DFT results

Q: What does r²SCAN+rVV10 give for Bi₄MgBa₂Li₃ (P4̄m2)?
A: The nearest neighbours (Li–Bi) is 2.77 Å, the nearest neighbours (Mg–Bi) is 2.95 Å and the nearest neighbours (Li–Ba) is 3.71 Å.

Q: What does r²SCAN give for In₂PtPdBa (P4/nmm)?
A: The unscreened plasma energy of free electrons is 4.38 eV, the least unscreened plasma energy over polarisations is 2.89 eV, the lowest plasmon is 10.23 eV, the plasmonic quality −ε1/ε2 at 633 nm is 0.66, the sunlight absorbed by an opaque piece is 37 % and the daylight through a 10 nm film is 39 %.

Task: estimate the r²SCAN+rVV10 result for La₄CaS₅ (I4/m).
Answer: shear modulus 43.8 GPa, Young's modulus 112 GPa, Poisson ratio 0.27, density 5.06 g/cm³, hydrostatic bulk modulus 82.2 GPa and universal anisotropy index 1.9

Task: estimate the r²SCAN+U result for CrSbSe₄O₁₂ (P2₁/c).
Answer: bulk over shear modulus 1.43, longitudinal sound speed 4.54 km/s, transverse sound speed 2.73 km/s, mean sound speed 3.02 km/s, Debye temperature 370 K and minimum lattice thermal conductivity 0.94 W/(m K)

Task: estimate the r²SCAN+rVV10 result for C18H24CuN2O12 (P-1).
Answer: calculated least direct gap 1.53 eV

Q: What does r²SCAN shifted to the HSE06 gap give for Ag₃RhP₂O₈ (C2/m)?
A: The refractive index at long wavelengths is 2.02, the electronic permittivity is 4.07, the refractive index at 589 nm is 2.08, the birefringence at long wavelengths is 0.039, the birefringence at 589 nm is 0.050 and the Abbe number is 22.

Task: estimate the r²SCAN shifted to the HSE06 gap result for Dy₃Se₄O₁₂F (P6₃mc) (remark: 4f levels left out).
Answer: onset of direct absorption at 1 per μm 5.80 eV, calculated onset above band gap 0.32 eV, onset of direct absorption at 10 per μm 6.00 eV, direct absorption at 589 nm 0.00 per μm and efficiency of an ideal solar cell 0.5 μm thick by direct absorption 0.0 %

Q: What does r²SCAN give for Ru₃V₂Mg (P4/mmm)?
A: The field gradient Vzz (Mg) is 0.11 ×10²¹ V/m², the field gradient's asymmetry (Mg) is 0.00, the quadrupole coupling size (Mg) is 0.528 MHz, the highest NQR line (Mg) is 0.158 MHz, the field gradient Vzz (V) is 1.59 ×10²¹ V/m² and the field gradient's asymmetry (V) is 0.00.

Task: estimate the r²SCAN+rVV10 result for C₁₃H₂₀BNO₂ (P1̄).
Answer: electrons per atom (filled shells, O 2p) 4.7, band centre from the valence band top (filled shells, O 2p) -3.24 eV, electrons per atom (filled shells, N 2p) 3.6 and band centre from the valence band top (filled shells, N 2p) -5.96 eV

Q: What does r²SCAN give for Mg2AgAu4Zn (P4/mmm)?
A: The elastic constant (C11) is 158 GPa, the elastic constant (C12) is 61.6 GPa, the elastic constant (C13) is 107 GPa, the elastic constant (C33) is 120 GPa, the elastic constant (C44) is 59.9 GPa and the elastic constant (C66) is 8.8 GPa.

Q: What does r²SCAN+U give for Co₄BaSb₂O₁₂ (I4/m)?
A: The net moment is 0.00 μB per atom.

Task: estimate the r²SCAN+rVV10 result for MgLuRbS₃ (Cmcm).
Answer: mean Bader charge (Rb) 0.84 e, mean Bader charge (Lu) 1.99 e, mean Bader charge (Mg) 1.66 e and mean Bader charge (S) -1.49 e

Task: estimate the r²SCAN result for titanite-type CaSi₂O₅.
Answer: elastic constant (C44) 28.6 GPa, elastic constant (C55) 114 GPa, elastic constant (C66) 97.1 GPa, elastic constant (C15) 51.7 GPa, elastic constant (C25) 10.4 GPa and elastic constant (C35) -7.6 GPa

Q: What does r²SCAN give for RuRhCuSi (F-43m)?
A: The permittivity at 633 nm (ε1) is -1.4 and the permittivity at 633 nm (ε2) is 15.

Task: estimate the r²SCAN result for ZnIrHf (Cmcm).
Answer: energy of formation -0.82 eV per atom

Q: What does r²SCAN give for Ta₂CdBa₃O₉ (P3̄m1)?
A: The hole mass (in the ab plane) is 1.4 m_e and the hole mass (along c) is 1.4 m_e.